Calculated properties

When AuIn2 in Fm-3m is calculated with AM05, the D(E) averaged from about 0.4 eV below to about 0.4 eV above EF is 0.312 states/eV per atom. When a 2D slab of V3Te2 in I4/mmm (thickness of 2 layers) is calculated with HISS+SOC, the work function Φ is 4.1 eV. When the neutral barium vacancy (V_Ba) (9-fold site) in AlBa2Te4 in P2_1/m (28 atoms per supercell) is calculated with r2SCAN meta-GGA, the average nearest-neighbor outward relaxation at the defect site is 0.065 Å and the maximum host-atom displacement is 0.936 Å. When a substitutional arsenic impurity at the silicon site (As_Si) in Hf3Si2 in P4/mbm (1 out of 12) is calculated with r2SCAN meta-GGA, the substitution energy is -0.4 eV.